According to WC, the Si<sub>Al</sub> defect in alpha-Al (substitution level 1/27) has a density of states within about 0.4 eV of the Fermi energy of 0.428 states/eV per atom.
According to vdW-DF-cx, the P<sub>Se</sub> defect in 1T-PtSe<sub>2</sub> (P-3m1, #164) (16.7% P doping) (remark: doubtful: the average over energy may be far from the value at the Fermi level itself, and can even change the other way) has a density of states within about 0.4 eV of the Fermi energy of 0.245 states/eV per atom.
At the r2SCAN level, the Sn<sub>Sb</sub> defect in Pt1 Sb1 Sr1 (P-6m2, #187) (12.5% Sn-doped, at a (0001) biaxial strain of +0.75% (ordered structure's axes)) shows a density of states within about 0.4 eV of the Fermi energy of 0.440 states/eV per atom.
According to rev-vdW-DF2, the As<sub>Se</sub> defect (next to 3 Mo) in Mo1 Se4 Ta1 (P-6m2, #187) (substitution level 1/16) (remark: doubtful) has a density of states within about 0.4 eV of the Fermi energy of 0.494 states/eV per atom.
According to r2SCAN+rVV10, PdTeSe (P213) has a density of states within about 0.4 eV of the Fermi energy of 0.534 states/eV per atom.
At the WC level, Ce1 Ir3 (R-3m, #166) (remark: doubtful: the average over energy may be far from the value at the Fermi level itself, and can even change the other way) shows a density of states within about 0.4 eV of the Fermi energy of 1.534 states/eV per atom.
At the PBEsol level, the Mo<sub>Ta</sub> defect in C2 Nb1 Ta1 (P3m1, #156) (substitution level 1/9) shows a density of states within about 0.4 eV of the Fermi energy of 0.717 states/eV per atom.
According to LDA, D03 Mg<sub>3</sub>La has a density of states within about 0.4 eV of the Fermi energy of 0.445 states/eV per atom.
At the r2SCAN level, CaPd5 (P6/mmm) (under +1.6% of biaxial strain in the (0001) plane) shows a density of states within about 0.4 eV of the Fermi energy of 0.778 states/eV per atom.
According to LDA, Co1 In9 K1 Ni1 (P-6m2, #187) has a density of states within about 0.4 eV of the Fermi energy of 0.316 states/eV per atom and an E<sub>mix</sub> (ref. KCo<sub>2</sub>In<sub>9</sub> and KNi<sub>2</sub>In<sub>9</sub>, both P6/mmm) of 0.247 meV per atom.
According to PBEsol, fluorite-type LaH<sub>2</sub> has a density of states within about 0.4 eV of the Fermi energy of 0.308 states/eV per atom.
According to PBE+D3(BJ), Mo3 Sn1 Te8 (Pm, #6) has a density of states within about 0.4 eV of the Fermi energy of 0.493 states/eV per atom.